With r2SCAN meta-GGA, we obtain for phosphorus replacing tellurium at the intrinsic stacking fault on the (111) plane in CdTe (F-43m) (charge -1) a Bader charge of P (on the site nearest the fault plane) of -0.84 e, a distance from P to its nearest atom (on the site nearest the fault plane) of 2.51 Å, a Bader charge of P (far from the fault) of -0.83 e and a distance from P to its nearest atom (far from the fault) of 2.508 Å. Calculations on H at an interstitial site in zinc-blende InP (F-43m) (charge -1, atom: P with 4 In at 2.53 to 2.56 Å, 3.0 Å from the defect) with r2SCAN meta-GGA yield a Bader charge of P (ground state) of -0.81 e and a change in the Bader charge of P (from the perfect crystal) of 0.01 e. Calculations on P on Si's site next to a vacancy of O in α-quartz SiO2 (P3221) (charge -1, atom: P with 2 O at 1.67 to 1.68 Å and 1 Si at 2.33 Å, part of the defect) with r2SCAN meta-GGA yield a Bader charge of P (ground state) of 1.02 e.